* HfCr$_2$ [Fd-3m, cubic]: G0W0@HSE06 with spin-orbit coupling E$_{inv}$ (G0W0, negative for inverted bands) -1.94 eV, G0W0 class margin 0.22 eV
* ThH₂I₂ [R3̄m, rhombohedral]: G0W0@HSE06 with spin-orbit coupling E$_{inv}$ (G0W0, negative for inverted bands) 3.24 eV, G0W0 class margin 3.24 eV
* Ge5Te6 [R-3m]: G0W0@HSE06 with spin-orbit coupling E$_{inv}$ (G0W0, negative for inverted bands) -0.39 eV, G0W0 class margin 0.39 eV
* AgPSe [Pnma, orthorhombic]: G0W0@HSE06 with spin-orbit coupling E$_{inv}$ (G0W0, negative for inverted bands) 0.28 eV, G0W0 class margin 0.28 eV